r2SCAN predicts that the 121Sb Mössbauer spectrum of Ba2CaSbO6 (R-3) has a δ(Sb) relative to InSb of 8.49 mm/s, a Sb Mössbauer quadrupole coupling constant e²qQ of -0.02 mm/s, a main component V$_{zz}$ of the EFG tensor at Sb of 0.057 ×10²¹ V/m² and a η$_{Q}$(Sb) of 0.00. r²SCAN + SOC gives RbKAs2O6 (C2/c) a spin-orbit-induced spin splitting in the valence band of 0.00 meV, an α (VB spin splitting) of 0.00 eV Å, a magnitude of the conduction-band spin splitting of 0.00 meV and a conduction band spin splitting parameter α$_{c}$ of 0.00 eV Å. r²SCAN+rVV10 predicts that RbSeS$_{2}$ (#1) has a volume per atom of 29.6 Å^3/atom. HSE06 predicts that CaUBr6 (C2/c) has a calculated band-gap energy of 3.04 eV.